C2 Ta1 V1 in P6̄m2 / SevenNet-l3i5 (machine-learned potential) / bulk modulus: 222 GPa
In1 Sb1 Te3, freestanding sheet / PBE+D3(BJ) / formation energy: -0.10 eV per atom
Ge1 Rh2 Si1 in P2₁/c, 2 + 2 superlattice / DFT (r2SCAN) / density of states within about 0.4 eV of the Fermi level: 0.388 states/eV per atom
Fe1 Mn1 O8 S2 in C2/m, 1 + 1 superlattice / LAK / largest spin moment on one atom: 4.599 μB
Co1 Ni1 P2 in P3̄m1 / DFT (PBEsol) (remark: doubtful: it includes the strain energy of another functional's geometry) / formation energy: -0.54 eV per atom
Hg2 Pb1 S2 Te2 Zn1 in P3m1, 1 + 1 superlattice / DFT (r2SCAN) (remark: doubtful: the gap is so narrow that the bands may be inverted) / hole mass (harmonic mean over directions): 0.394 m_e
As3 Ga2 In4 Sb3 in P4̄m2, 1 + 1 superlattice / DFT (PBE) / formation energy: -0.17 eV per atom
Sb2Se2Te, sheet, two layers, parallel, Se over Se / HSE06@PBE / calculated smallest direct gap: 0.627 eV